First-principles data

With SCAN+rVV10, we obtain for Zn2AgGa (space group #123) an electronic DOS in a window of about ±0.2 eV centered on the Fermi energy of 0.276 states/eV per atom. With B3LYP+SOC, we obtain for ordered Mg0.2Hg0.8Se (space group #160) a mean atomic volume of 30.2 Å3/atom. Calculations on GeSc2Se4 (space group #160) with rVV10 yield a lowest zone-center optical phonon frequency (negative if imaginary) of 29.56 cm⁻¹. With r²SCAN, we obtain for Pb3Si3Ge2 (space group #25) an E_f of 0.28 eV per atom. With optPBE-vdW, we obtain for TiNbCu (space group P4/nmm) an electronic DOS in a window of about ±0.2 eV centered on the Fermi energy of 0.930 states/eV per atom. With MS-PBEl, we obtain for Zr3V3SiAs2 (space group #189) (cell parameters taken from Zr3Ti3SiAs2) a magnetic moment of 0.47 μB/atom. With HSEsol, we obtain for BaInZn2Ge (space group #44) a calculated E_gap of 0.00 eV. Calculations on Ga4BAs5 (space group I-4m2) (+2% uniaxial strain along [100]) with optB88-vdW yield a calculated minimum direct band gap of 0.272 eV. With PBEsol+D3(BJ), we obtain for Al2BP2As (space group #119) (-1% uniaxial deformation along [100]) a σ (uniaxial, tension positive) of -1.591 GPa. Calculations on ZrSi3C4 (space group #115) with GFN1-xTB (tight binding) (remark: without LO-TO splitting) yield a highest phonon wavenumber at q = 0 (without LO–TO splitting) of 715 cm⁻¹. With vdW-DF-cx, we obtain for TiSiC2 (space group #186) (biaxial ε∥ = -1.5%, (10-10) plane) a calculated minimum direct band gap of 0.963 eV. Calculations on In3GaSe4 (space group Cmcm) with GGA-PBEsol yield a lowest zone-center optical phonon frequency (negative if imaginary) of -48.09 cm⁻¹.